Simulation summary

Crystal & Case & Functional & Remark & Result \\
\hline
pair of neutral Ga and Sr atoms in vacuum & pair energy minus the sum of the isolated-atom energies, lowest state found & scalar-relativistic ωB97M-V & not checked against measurements & interaction energy (0.25 Å apart) 11905.5 eV; interaction energy (0.3 Å apart) 7643.3 eV; interaction energy (0.35 Å apart) 5125.6 eV; interaction energy (0.4 Å apart) 3583.0 eV; interaction energy (0.45 Å apart) 2553.4 eV; interaction energy (0.5 Å apart) 1870.9 eV \\
4H-silicon carbide & Fe incorporated on the C sublattice, polytype 4H, Fe relaxed away from the quasi-cubic C position, defect charge +2, 2 unpaired electrons, 1×10²⁰ defects per cm³, phonon scattering by carriers excluded, mean over directions & PBEsol (partly with r²SCAN force constants) + T-matrix and Boltzmann transport & the same calculation in r2SCAN missed its lab check on dopants that give free carriers; the defect's scattering is probably a little low; leaves out scattering by the defect's spin or reorientation; may not be converged in the phonon mesh; from a small supercell, whose images affect the defect strongly; rough, as it relaxed to another structure than r2SCAN's; that move may be an artifact of one k-point; sensitive to a small gap between the defect's levels & lattice thermal conductivity at 300 K (with only the defect's force-constant change) 132 W/(m K) \\
a 2-atom Ni cluster on α-cristobalite SiO2(101) with 4.9 F per nm² & lowest form found, unreacted with the surface & rev-vdW-DF2 & the same calculation in r2SCAN+rVV10 missed its lab check; an atom lies within the surface; includes the cost of raising sunken adatoms to the surface; rests on an intact structure that is metastable against reacting with the surface; the flat form isn't level & binding energy per atom against isolated adatoms (positive if bound) 0.46 eV; energy to detach one atom as an isolated adatom 0.92 eV \\
adsorbed F2 on a fluorinated monoclinic ZrO2 (-111) surface carrying 18.0 F atoms per nm² & coverage 0.75 per nm², reacted: split into 2 × F (on Zr), 1 F-F bond opened & RPBE-D3//r²SCAN+rVV10 & not checked against measurements; the surface is metastable, as it has a lower form; other products may be lower & reactive adsorption energy from the gas (negative if exothermic) -2.16 eV \\